Relaxed structures from a DFT study of interstitial O near the interface of SiO2 on 4H-SiC(1-100)

They can include metastable forms and reference structures, such as a clean host or a free molecule. Learned potentials proposed many of the starting structures, and made any amorphous part.

A periodic cell (C80H4O70Si112, charge +1, net moment 1 μB), relaxed in r2SCAN:
266
Lattice="12.3112 0 0 0 10.0772 0 -0.1149 0.7693 25.09" pbc="T T T"
C 4.608 7.184 0.145
Si 4.522 5.273 0.152
C 7.771 6.999 0.176
C 1.51 7.183 0.229
H 3.038 10.043 0.166
Si 1.493 5.295 0.273
C 10.743 7.303 0.369
C 9.188 4.33 0.462
C 6.09 4.566 1.012
C 12.228 4.553 1.012
Si 6.167 7.765 1.038
Si 9.173 2.584 1.095
Si 12.292 2.632 1.13
Si 6.094 2.681 1.109
Si 3.028 2.789 1.107
Si 3.071 7.774 1.127
C 3.029 4.681 1.166
Si 0.026 7.798 1.177
C 3.044 9.642 1.19
C 9.167 9.618 1.215
C 6.166 9.651 1.15
C 12.248 9.662 1.21
Si 9.164 7.718 1.259
O 9.387 5.264 1.53
Si 1.51 0.216 2.05
Si 4.593 0.209 2.018
C 1.523 2.111 2.013
C 4.553 2.108 1.984
C 7.64 2.107 2.039
C 10.725 2.104 2.043
Si 7.65 0.199 2.098
Si 10.716 0.19 2.104
Si 6.135 5.241 2.85
C 6.166 7.139 2.844
Si 12.23 5.236 2.877
Si 3.045 5.27 2.929
C 12.279 7.134 2.927
C 3.059 7.158 2.909
Si 9.22 5.361 3.146
C 9.209 7.216 3.064
Si 1.508 2.739 3.803
Si 4.575 2.735 3.784
Si 7.667 2.732 3.815
Si 10.732 2.731 3.828
C 1.483 4.627 3.783
C 4.597 4.625 3.777
C 7.657 4.622 3.804
Si 1.519 7.769 3.822
Si 4.609 7.773 3.78
C 1.504 9.659 3.821
C 4.597 9.663 3.801
C 10.75 4.619 3.862
Si 7.646 7.8 3.857
Si 10.768 7.8 3.876
C 7.653 9.674 3.861
C 10.748 9.674 3.868
Si -0.02 0.224 4.732
Si 3.051 0.209 4.7
Si 6.115 0.226 4.718
Si 9.202 0.217 4.745
C 3.043 2.11 4.682
C 6.116 2.118 4.677
C 9.201 2.111 4.713
C 12.282 2.117 4.699
Si 1.497 5.252 5.593
Si 4.591 5.251 5.57
Si 7.651 5.255 5.611
Si 10.764 5.254 5.638
C 1.511 7.145 5.6
C 4.601 7.147 5.565
C 7.659 7.147 5.611
C 10.76 7.147 5.629
Si 3.042 2.731 6.464
Si 6.123 2.73 6.458
Si 9.209 2.735 6.497
Si 12.279 2.733 6.487
C -0.027 4.62 6.512
C 3.049 4.621 6.469
C 6.114 4.617 6.466
C 9.208 4.626 6.489
Si -0.021 7.772 6.518
Si 3.06 7.766 6.481
Si 6.126 7.774 6.489
Si 9.21 7.772 6.506
C -0.026 9.661 6.501
C 3.048 9.656 6.477
C 6.127 9.662 6.484
C 9.212 9.66 6.508
C 4.586 2.104 7.322
C 1.5 2.104 7.355
C 7.663 2.107 7.353
C 10.751 2.115 7.395
Si 1.51 10.288 7.382
Si 4.587 10.285 7.362
Si 7.668 10.29 7.38
Si 10.752 10.293 7.404
Si 6.119 5.249 8.242
Si 3.052 5.246 8.275
Si 9.208 5.254 8.277
Si 12.271 5.251 8.297
C -0.033 7.144 8.296
C 3.062 7.141 8.267
C 6.141 7.141 8.252
C 9.211 7.147 8.277
Si 1.489 2.72 9.132
Si 4.592 2.727 9.083
Si 7.662 2.731 9.13
C 7.653 4.619 9.103
C 4.596 9.639 9.126
C 7.679 9.657 9.15
Si 10.752 2.737 9.193
C 1.496 4.61 9.154
C 4.604 4.616 9.165
C 10.73 4.629 9.216
Si 1.517 7.766 9.164
Si 4.62 7.755 9.151
Si 7.674 7.772 9.162
Si 10.733 7.772 9.194
C 1.504 9.652 9.159
C 10.756 9.661 9.18
C 3.053 2.069 9.917
C 6.108 2.093 9.963
C 9.196 2.103 10.026
Si 3.062 10.249 10.016
Si 6.128 10.285 10.005
C -0.014 2.118 10.11
Si -0.022 10.291 10.091
Si 9.216 10.296 10.055
Si 1.489 5.254 10.925
Si 7.646 5.256 10.856
C 1.521 7.145 10.941
C 4.664 7.133 10.935
C 7.681 7.154 10.944
Si 4.646 5.24 10.987
Si 10.719 5.278 11.029
C 10.713 7.17 11
Si 3.038 2.718 11.619
Si 6.066 2.695 11.722
Si 9.209 2.705 11.805
C 3.037 4.606 11.753
C 9.12 4.582 11.786
Si 3.112 7.716 11.785
Si -0.03 7.778 11.822
Si 6.174 7.82 11.842
C 3.076 9.587 11.797
C 6.138 9.693 11.771
C 9.22 9.713 11.844
Si -0.014 2.771 11.932
C 6.204 4.569 11.865
C -0.041 4.665 11.927
Si 9.177 7.836 11.884
C -0.018 9.643 11.886
C 4.515 2.107 12.599
C 7.603 2.134 12.64
C 1.612 2.066 12.653
C 10.736 2.103 12.723
Si 1.57 10.239 12.689
Si 4.591 10.293 12.662
Si 7.648 10.345 12.686
Si 10.762 10.307 12.796
O 8.692 4.965 13.157
O 3.286 6.942 13.238
O 12.228 7.109 13.322
Si 7.149 4.467 13.536
Si 2.993 5.351 13.463
O 6.386 7.507 13.472
O 8.978 7.578 13.516
Si 0.082 5.51 13.617
H 10.669 2.495 13.747
O 7.304 2.853 13.893
O 2.12 2.537 13.956
Si 3.764 2.785 14.136
H 4.625 9.833 14.065
O 1.564 5.265 14.203
O 1.729 9.728 14.217
O 7.611 9.732 14.201
O 4.004 4.414 14.339
Si 7.66 8.102 14.347
O 10.823 9.825 14.364
O 11.381 5.041 14.786
O 6.644 5.134 14.886
O 4.196 2.076 15.498
O 2.814 7.753 15.735
Si 1.771 9.001 15.654
O 7.664 7.819 15.945
O 0.254 8.499 15.943
Si 11.207 9.39 15.88
Si 11.321 4.656 16.355
Si 6.097 5.159 16.404
O 10.994 3.075 16.498
O 5.074 6.416 16.494
O 9.994 8.636 16.606
O 2.274 10.106 16.743
O 11.537 0.594 16.792
Si 4.182 2.832 16.929
Si 3.979 7.529 16.851
O 5.467 3.784 16.978
O 10.103 5.444 17.045
O 2.93 3.845 17.089
O 0.432 4.92 17.124
Si 8.549 8.32 17.245
O 4.611 9.026 17.151
O 7.401 5.259 17.308
Si 11.683 2 17.493
Si 3.557 10.153 17.741
O 0.906 2.423 17.77
Si 1.512 3.927 17.834
O 4.15 1.572 17.957
Si 8.805 5.513 18.003
O 7.883 9.619 18.005
O 3.204 7.102 18.221
O 8.706 7.118 18.356
O 10.997 2.017 18.957
O 8.938 4.337 19.139
O 3.106 9.592 19.203
O 1.789 4.363 19.367
Si 8.019 10.17 19.545
Si 3.288 8.015 19.556
O 7.909 1.751 19.747
O 9.516 9.668 19.924
O 4.769 7.796 20.145
Si 8.558 3.206 20.268
O 11.765 8.153 20.314
O 2.107 7.56 20.538
O 6.94 9.35 20.484
Si 11.261 2.123 20.552
Si 1.193 4.319 20.861
Si 10.755 9.308 20.87
O 0.18 3.065 20.996
Si 6.075 8.071 21.03
O 9.883 2.774 21.11
O 0.37 5.711 21.106
O 6.947 6.693 21.058
Si 0.623 7.312 21.094
O 11.535 10.704 21.137
O 7.669 4.106 21.332
O 2.431 4.11 21.923
Si 7.643 5.581 22.004
O 10.087 8.719 22.236
O 9.148 6.218 22.334
O 5.53 8.268 22.542
O 0.558 7.893 22.607
Si 9.398 7.609 23.106
O 2.947 8.908 23.074
Si 2.749 4.497 23.458
H 11.114 4.823 23.523
O 6.975 5.532 23.486
Si 1.428 8.777 23.634
Si 4.485 8.889 23.591
O 4.093 5.408 23.734
O 0.797 10.291 23.696
O 4.955 10.461 23.716
O 7.624 0.765 23.841
O 1.483 5.451 23.855
O 8.139 8.233 23.918
O 10.505 10.76 23.921
O 10.544 7.146 24.35
Si 6.164 1.08 24.536
Si 9.055 1.03 24.586
Si 11.986 0.996 24.569
O 2.84 3.263 24.551
O 9.087 2.647 24.722
O 12.176 2.625 24.737
O 5.988 2.699 24.718
Si 10.759 5.436 24.802
Si 7.402 5.875 25.028

A periodic cell (C80H4O70Si112, charge +1, net moment 1 μB), relaxed in r2SCAN:
266
Lattice="12.3112 0 0 0 10.0772 0 -0.1149 0.7693 25.09" pbc="T T T"
C 4.622 7.182 0.136
C 9.225 4.7 0.209
Si 4.535 5.266 0.155
C 7.726 7.106 0.179
C 1.519 7.178 0.232
H 3.058 10.029 0.175
Si 1.521 5.285 0.313
C 10.774 7.082 0.32
C 6.135 4.568 1.01
Si 6.119 2.684 1.133
Si 3.047 2.772 1.12
C 12.281 4.534 1.135
Si 3.079 7.759 1.124
Si 6.152 7.777 1.062
Si 0.002 2.648 1.157
C 3.062 4.665 1.189
Si 9.222 7.707 1.19
Si 0.004 7.771 1.164
C 3.063 9.629 1.198
C 9.21 9.62 1.195
C 12.262 9.64 1.19
C 6.176 9.651 1.16
Si 9.211 2.516 1.381
O 9.187 4.261 1.607
Si 1.521 0.193 2.046
Si 4.608 0.202 2.029
C 1.544 2.088 2.033
C 4.576 2.101 2.006
Si 7.666 0.142 2.111
Si 10.759 0.138 2.117
C 7.626 2.044 2.12
C 10.794 2.038 2.128
Si 6.143 5.213 2.858
Si 12.283 5.197 2.929
C 9.221 7.048 2.944
C 3.072 7.129 2.913
C 6.161 7.107 2.853
C 12.295 7.093 2.922
Si 3.066 5.241 2.95
Si 9.216 5.196 3.123
Si 1.531 2.699 3.824
Si 4.588 2.701 3.806
C 1.516 4.589 3.829
C 4.616 4.591 3.797
C 7.651 4.569 3.844
Si 1.53 7.736 3.822
Si 4.613 7.742 3.792
Si 7.668 7.709 3.826
Si 10.773 7.707 3.847
C 1.516 9.624 3.822
C 4.611 9.631 3.807
Si 7.655 2.675 3.882
Si 10.776 2.672 3.891
C 10.769 4.565 3.871
C 7.684 9.593 3.861
C 10.752 9.591 3.868
Si -0.008 0.163 4.741
Si 3.063 0.175 4.708
Si 6.133 0.166 4.727
C 0 2.061 4.736
C 3.061 2.073 4.704
C 6.118 2.061 4.716
C 9.217 2.058 4.742
Si 9.219 0.156 4.755
Si 1.517 5.216 5.619
Si 4.605 5.217 5.588
Si 7.66 5.212 5.636
C 1.522 7.111 5.605
C 4.611 7.113 5.576
C 7.679 7.1 5.601
C 10.761 7.099 5.619
Si 10.767 5.211 5.652
Si -0.014 2.692 6.513
Si 3.056 2.696 6.484
Si 6.13 2.689 6.488
Si 9.222 2.69 6.524
C -0.018 4.582 6.522
C 3.065 4.586 6.492
C 6.124 4.577 6.487
C 9.218 4.581 6.506
Si -0.015 7.731 6.518
Si 3.069 7.732 6.49
Si 6.142 7.734 6.49
Si 9.22 7.73 6.509
C -0.017 9.617 6.51
C 3.059 9.621 6.484
C 6.142 9.619 6.493
C 9.224 9.617 6.518
C 4.595 2.067 7.345
C 1.515 2.069 7.375
C 7.673 2.068 7.373
C 10.764 2.076 7.414
Si 4.598 10.249 7.371
Si 1.522 10.252 7.391
Si 7.681 10.251 7.391
Si 10.764 10.254 7.414
Si -0.033 5.218 8.308
Si 3.065 5.215 8.292
Si 6.128 5.216 8.259
Si 9.218 5.219 8.292
C -0.027 7.11 8.299
C 3.071 7.11 8.274
C 6.153 7.107 8.255
C 9.221 7.111 8.281
Si 1.501 2.691 9.149
Si 4.601 2.697 9.102
Si 7.672 2.7 9.147
C 7.663 4.587 9.117
C 4.605 9.608 9.133
Si 10.763 2.706 9.21
C 1.505 4.58 9.164
C 4.614 4.586 9.181
C 10.739 4.598 9.229
Si 1.525 7.737 9.168
Si 4.629 7.725 9.156
Si 7.684 7.741 9.169
Si 10.741 7.741 9.201
C 1.513 9.623 9.166
C 7.688 9.626 9.158
C 10.765 9.63 9.187
C 3.063 2.041 9.933
C 6.117 2.064 9.978
C 9.205 2.075 10.04
Si 3.071 10.221 10.026
Si 6.136 10.258 10.013
C -0.003 2.092 10.123
Si -0.014 10.265 10.096
Si 9.225 10.268 10.064
Si 1.496 5.231 10.935
Si 7.653 5.231 10.869
C 1.529 7.122 10.943
C 4.671 7.108 10.939
C 7.688 7.129 10.949
Si 4.654 5.216 11.001
Si 10.728 5.254 11.041
C 10.721 7.146 11.007
Si 3.046 2.697 11.633
Si 6.074 2.673 11.736
Si 9.217 2.684 11.817
C 3.043 4.584 11.762
C 9.128 4.561 11.796
Si 3.118 7.695 11.791
Si -0.02 7.762 11.823
Si 6.18 7.797 11.843
C 3.082 9.565 11.805
C 6.144 9.671 11.777
C 9.228 9.691 11.849
Si -0.005 2.753 11.945
C 6.212 4.546 11.876
C -0.033 4.648 11.938
Si 9.183 7.814 11.891
C -0.013 9.624 11.885
C 4.523 2.085 12.612
C 1.62 2.048 12.662
C 7.611 2.114 12.651
C 10.744 2.087 12.729
Si 1.572 10.222 12.691
Si 4.598 10.272 12.672
Si 7.655 10.326 12.689
Si 10.77 10.292 12.798
O 8.7 4.942 13.167
O 3.292 6.924 13.244
O -0.059 7.105 13.325
Si 2.998 5.333 13.471
O 6.385 7.484 13.469
O 8.978 7.557 13.52
Si 7.156 4.447 13.55
Si 0.091 5.505 13.625
H 10.677 2.472 13.757
O 7.311 2.832 13.904
O 2.129 2.514 13.965
Si 3.773 2.771 14.148
H 4.629 9.81 14.075
O 1.57 5.244 14.211
O 1.707 9.71 14.214
O 7.613 9.714 14.2
O 4.013 4.4 14.341
Si 7.655 8.084 14.344
O 10.828 9.831 14.366
O 11.376 5.076 14.789
O 6.647 5.124 14.891
O 4.206 2.086 15.519
O 2.784 7.763 15.74
Si 1.747 9.015 15.666
O 7.638 7.809 15.936
Si 11.182 9.431 15.899
O 0.226 8.536 15.981
Si 11.309 4.709 16.362
Si 6.092 5.184 16.408
O 10.972 3.129 16.485
O 5.057 6.434 16.471
O 9.94 8.7 16.593
O 2.266 10.142 16.72
O 11.496 0.644 16.801
Si 3.963 7.547 16.845
Si 4.181 2.862 16.943
O 5.468 3.811 16.992
O 10.099 5.522 17.04
O 2.933 3.882 17.098
O 0.424 4.959 17.131
O 4.591 9.047 17.134
Si 8.491 8.386 17.227
O 7.394 5.308 17.311
Si 11.668 2.06 17.48
O 0.907 2.453 17.718
Si 3.545 10.184 17.724
Si 1.505 3.955 17.832
O 7.754 9.691 17.91
O 4.142 1.599 17.964
Si 8.798 5.593 17.998
O 3.194 7.119 18.215
O 8.673 7.197 18.348
O 11.008 2.156 18.947
O 8.95 4.428 19.135
O 3.072 9.63 19.175
O 1.765 4.364 19.375
Si 7.987 10.286 19.432
Si 3.25 8.056 19.537
O 9.553 9.844 19.586
O 7.879 1.867 19.705
O 4.744 7.866 20.116
Si 8.551 3.309 20.266
O 11.624 8.172 20.388
O 6.938 9.452 20.407
Si 11.237 2.187 20.548
O 2.021 7.63 20.47
Si 10.607 9.409 20.727
Si 1.172 4.35 20.873
O 0.165 3.095 21.038
O 6.972 6.812 20.999
Si 6.071 8.171 20.965
O 11.471 0.665 21.075
O 9.859 2.833 21.106
O 0.351 5.746 21.091
Si 0.558 7.357 21.083
O 7.726 4.259 21.347
O 2.417 4.136 21.934
O 9.558 9.015 21.895
Si 7.676 5.75 21.999
O 9.113 6.457 22.443
O 5.508 8.34 22.477
O 0.595 7.902 22.598
Si 9.274 7.971 23.051
O 2.952 8.958 23.098
O 6.899 5.675 23.438
Si 2.747 4.483 23.475
Si 1.425 8.793 23.634
Si 4.498 8.915 23.579
O 4.087 5.402 23.748
H 11.326 5.83 23.689
O 0.789 10.309 23.689
O 4.994 10.48 23.729
O 7.672 0.944 23.863
O 10.506 0.911 23.894
O 1.48 5.408 23.911
O 7.925 8.367 23.907
O 10.556 8.26 24.017
Si 12.003 1.045 24.56
Si 6.187 1.113 24.551
Si 9.088 1.198 24.62
O 2.869 3.243 24.565
O 5.983 2.723 24.748
O -0.086 2.664 24.769
O 9.098 2.829 24.922
Si 7.356 6.009 24.959
Si 10.875 6.005 25.069

A periodic cell (C80H4O70Si112, charge -1, net moment 1 μB), relaxed in r2SCAN:
266
Lattice="12.3112 0 0 0 10.0772 0 -0.1149 0.7693 25.09" pbc="T T T"
Si 4.521 5.25 0.158
C 7.768 6.965 0.222
C 1.472 7.152 0.248
C 4.606 7.162 0.157
H 3.031 10.01 0.181
Si 1.424 5.265 0.322
C 10.706 6.928 0.465
Si 10.517 5.085 0.666
Si 9.196 2.699 0.964
C 6.12 4.543 0.978
Si 12.267 2.611 1.149
Si 6.112 2.668 1.106
Si 3.02 2.762 1.122
Si 3.053 7.739 1.136
Si 6.175 7.732 1.06
C 12.227 4.504 1.161
C 3.015 4.656 1.182
Si 12.261 7.718 1.211
C 9.171 9.538 1.226
C 3.04 9.608 1.203
C 6.171 9.628 1.164
C 12.227 9.599 1.221
Si 9.186 7.665 1.274
O 9.405 4.713 1.874
Si 4.597 0.184 2.022
C 1.518 2.068 2.022
C 4.561 2.085 1.984
C 7.681 2.127 1.998
C 10.701 2.093 2.03
Si 1.496 0.172 2.053
Si 7.676 0.198 2.081
Si 10.701 0.176 2.096
Si 6.164 5.195 2.851
C 3.065 7.129 2.924
C 6.173 7.105 2.86
Si 3.062 5.24 2.952
Si 12.292 5.177 2.995
C 12.294 7.088 2.976
C 9.229 7.151 3.061
Si 9.245 5.317 3.379
Si 1.518 2.703 3.815
Si 4.595 2.714 3.784
Si 7.674 2.723 3.795
Si 10.751 2.712 3.828
C 1.54 4.591 3.849
C 4.613 4.602 3.786
Si 1.527 7.74 3.839
Si 4.621 7.743 3.785
Si 7.667 7.769 3.85
C 1.512 9.628 3.836
C 4.607 9.635 3.809
C 7.623 4.586 3.865
Si 10.774 7.765 3.891
C 10.753 9.648 3.873
C 7.668 9.656 3.855
C 10.836 4.574 3.979
Si -0.013 0.196 4.738
Si 3.062 0.185 4.703
Si 6.129 0.203 4.715
Si 9.211 0.203 4.746
C -0.016 2.08 4.717
C 3.061 2.082 4.694
C 6.131 2.088 4.68
C 9.21 2.095 4.723
Si 1.526 5.226 5.634
Si 4.612 5.229 5.578
Si 7.69 5.243 5.622
C 1.527 7.122 5.626
C 4.613 7.127 5.579
C 7.671 7.139 5.625
Si 10.764 5.239 5.689
C 10.772 7.133 5.662
Si -0.019 2.719 6.494
Si 3.058 2.714 6.472
Si 6.14 2.718 6.455
Si 9.219 2.722 6.508
C 3.076 4.601 6.501
C 6.131 4.604 6.493
C 9.218 4.597 6.544
Si 3.074 7.745 6.49
Si -0.009 7.754 6.533
Si 6.139 7.757 6.492
Si 9.219 7.755 6.515
C -0.013 9.64 6.517
C 3.061 9.636 6.489
C 6.137 9.644 6.492
C 9.222 9.645 6.519
C -0.002 4.606 6.563
C 4.603 2.088 7.333
C 1.514 2.088 7.368
C 7.67 2.089 7.364
C 10.766 2.097 7.408
Si 1.523 10.273 7.384
Si 4.6 10.272 7.362
Si 7.677 10.277 7.38
Si 10.764 10.279 7.404
Si -0.023 5.236 8.323
Si 3.072 5.225 8.292
Si 6.13 5.235 8.254
Si 9.218 5.226 8.3
C -0.02 7.13 8.321
C 3.075 7.124 8.285
C 6.151 7.128 8.266
C 9.22 7.128 8.297
Si 1.505 2.71 9.136
Si 4.604 2.717 9.086
Si 7.675 2.724 9.129
C 7.658 4.609 9.131
C 4.607 9.627 9.136
Si 10.76 2.729 9.194
C 1.515 4.598 9.182
C 4.619 4.604 9.192
C 10.746 4.62 9.246
Si 4.631 7.742 9.157
Si 1.53 7.754 9.172
Si 7.684 7.758 9.168
Si 10.741 7.759 9.202
C 1.516 9.64 9.17
C 7.688 9.645 9.16
C 10.765 9.649 9.188
C 3.067 2.058 9.93
C 6.12 2.083 9.975
C 9.205 2.093 10.037
Si 3.073 10.24 10.018
Si 6.138 10.277 10.007
C -0.002 2.11 10.12
Si -0.014 10.284 10.088
Si 9.224 10.288 10.055
Si 1.501 5.247 10.937
Si 7.651 5.248 10.869
C 4.672 7.125 10.95
Si 4.658 5.231 10.998
Si 10.731 5.271 11.041
C 1.532 7.138 10.956
C 7.688 7.147 10.96
C 10.722 7.164 11.018
Si 3.049 2.714 11.624
Si 6.077 2.69 11.726
Si 9.217 2.703 11.807
C 3.047 4.6 11.773
C 9.129 4.58 11.804
Si 3.121 7.71 11.795
Si -0.019 7.775 11.827
Si 6.181 7.814 11.846
C 3.085 9.581 11.807
C 6.145 9.688 11.78
Si -0.004 2.768 11.933
C 6.213 4.562 11.887
C -0.03 4.661 11.947
Si 9.184 7.83 11.891
C -0.014 9.639 11.887
C 9.227 9.707 11.85
C 4.526 2.102 12.611
C 7.612 2.13 12.65
C 1.621 2.064 12.657
C 10.745 2.102 12.726
Si 1.572 10.239 12.678
Si 4.599 10.29 12.667
Si 7.657 10.343 12.685
Si 10.768 10.307 12.79
O 8.701 4.954 13.181
O 3.292 6.94 13.256
O -0.059 7.116 13.335
Si 7.156 4.457 13.547
Si 2.999 5.348 13.473
O 6.385 7.507 13.48
O 8.981 7.577 13.528
Si 0.095 5.514 13.624
H 10.678 2.489 13.752
O 7.316 2.843 13.909
O 2.13 2.525 13.967
Si 3.772 2.786 14.14
H 4.628 9.833 14.073
O 1.572 5.261 14.223
O 1.702 9.726 14.207
O 7.617 9.735 14.205
Si 7.659 8.105 14.346
O 4.009 4.414 14.355
O 10.822 9.841 14.365
O 11.382 5.079 14.796
O 6.646 5.127 14.897
O 4.202 2.101 15.517
O 2.786 7.784 15.745
Si 1.745 9.031 15.653
O 7.647 7.828 15.943
Si 11.183 9.433 15.891
O 0.23 8.541 15.975
Si 11.299 4.705 16.364
Si 6.082 5.198 16.405
O 10.965 3.125 16.496
O 5.061 6.46 16.464
O 9.955 8.696 16.605
O 2.258 10.167 16.703
O 11.502 0.645 16.793
Si 3.966 7.569 16.846
Si 4.161 2.877 16.938
O 5.441 3.836 17
O 10.078 5.506 17.035
O 2.903 3.883 17.094
O 0.404 4.96 17.148
O 4.584 9.074 17.139
Si 8.506 8.378 17.24
O 7.376 5.316 17.32
Si 11.651 2.052 17.495
Si 3.524 10.202 17.721
O 0.883 2.456 17.752
Si 1.487 3.959 17.85
O 7.788 9.676 17.949
O 4.122 1.615 17.965
Si 8.786 5.578 18.007
O 3.212 7.13 18.217
O 8.684 7.183 18.353
O 10.969 2.108 18.951
O 8.932 4.398 19.127
O 3.022 9.64 19.159
O 1.764 4.372 19.384
Si 3.235 8.072 19.541
Si 7.981 10.254 19.486
O 7.858 1.838 19.707
O 9.522 9.799 19.722
O 4.712 7.931 20.143
Si 8.511 3.287 20.267
O 11.668 8.189 20.327
O 6.925 9.429 20.443
O 2.022 7.6 20.46
Si 11.207 2.171 20.556
Si 10.64 9.371 20.805
Si 1.146 4.355 20.88
O 0.131 3.103 21.001
O 6.875 6.758 20.953
Si 6.047 8.155 21.007
O 11.466 0.665 21.106
O 9.827 2.823 21.104
O 0.322 5.749 21.072
Si 0.556 7.356 21.075
O 7.633 4.21 21.305
O 2.374 4.139 21.942
Si 7.6 5.713 21.966
O 9.75 8.866 22.039
O 9.087 6.364 22.241
O 5.525 8.324 22.524
O 0.574 7.923 22.571
Si 9.399 7.722 23.096
O 2.938 8.876 23.099
O 6.863 5.696 23.412
Si 2.686 4.493 23.496
Si 4.476 8.88 23.615
O 4.022 5.418 23.737
Si 1.409 8.757 23.659
O 0.812 10.284 23.715
O 4.925 10.457 23.747
H 9.28 4.549 23.793
O 7.604 10.774 23.841
O 1.387 5.386 23.911
O 10.513 10.635 23.932
O 8.114 8.234 23.975
O 10.689 7.622 24.084
Si 6.164 1.053 24.55
Si 9.052 0.902 24.596
Si 11.972 0.953 24.59
O 2.829 3.241 24.558
O 5.995 2.673 24.715
O 9.108 2.481 24.752
O 12.153 2.584 24.754
C 9.125 4.943 24.789
Si 7.455 5.858 24.958
